Calculated properties

Crystal	Symmetry	Case	Method	Remark	Result
Mn3Fe4	I4/mmm	-	DFT-PBEsol	-	bulk elastic modulus 243 GPa
Na3H2I	Immm	-	DFT-r2SCAN	-	atomic volume 20.3 Å3/atom
triclinic Nb2Ru3Ni3Al4	P1, #1	Ni(Ru)^× (site 2 of 3), supercell size: 36 atoms	DFT-r2SCAN	-	average DOS within approximately ±0.4 eV of the Fermi level 0.546 states/eV per atom
Rb4KI5	I4/mmm	(100) surface, 10.2 Å film	DFT-r2SCAN	-	surface energy per unit area 0.19 J/m^2
tetragonal HfTiV2Ge2	I4mm, #107	Nb(Ti), site fraction 1/5	SG4	-	average DOS within approximately ±0.4 eV of the Fermi level 0.547 states/eV per atom
orthorhombic LiNd2O3H (010) surface	Immm, #71	3.6 Å thick layer	DFT-HSE06	-	largest single-site spin moment (m_max) 2.830 μ_B
SrAuZn	Pnma	-	DFT-HSE06	-	formation energy from the elements -0.55 eV per atom
LaYO3	Pmn21	-	WC	-	calculated band gap 2.40 eV
FeCo3Ge	Cmcm	(001) surface, 5.9 Å film	DFT-r2SCAN	-	average DOS within approximately ±0.2 eV of the Fermi level 0.603 states/eV per atom; spin polarisation near the Fermi level -41.20 %; largest single-site spin moment (m_max) 3.177 μ_B
MnHgC4N4Se4	P1	S substituting for Se, 1 in 8	DFT-PBEsol	doubtful: it relaxed to a cell whose proportions differ from the given one's by over 8%	net spin magnetization integrated over the cell 10 μ_B; largest single-site spin moment (m_max) 3.848 μ_B
monoclinic Co2PtNi3Al6 (100) surface	P2/m, #10	12.2 Å thick layer	DFT-r2SCAN	-	average distance from each atom to its closest neighbor 2.471 Å; vertical distance between the film's topmost and bottommost nuclei 10.56 Å; minimum distance between any two atoms 2.420 Å
CoCuIn	Cmcm	Zn substituting for In, 1 in 8	PBEsol+DMFT	-	maximum long-time d-shell magnetic moment in the paramagnetic phase 0.842 μ_B; maximum instantaneous local moment of a d shell 1.577 μ_B